At the HSE06, as a correction to r2SCAN+rVV10 level, the copper(I) phosphate(0001) surface (space group P-3m1, #164) shows an ionisation energy calculated with HSE06 of 5.93 eV and an EA (HSE06, most stable surface) of 4.05 eV.